First-principles data

Crystal  Case  Theory  Remark  log10(reaction probability per collision from the gas) at 300 °C, site blocking by the layer ignored
CH<sub>3</sub>OH* → CH<sub>2</sub>OH* + H* on Ru(0001) precovered with 5.9 CH<sub>3</sub>/nm²  surface cell area 1.02 nm²  harmonic transition-state theory on optB88-vdW//rev-vdW-DF2  the same calculation in rev-vdW-DF2 missed its lab check on clean surfaces' barriers; any barrier to entering the layer is left out  -5.3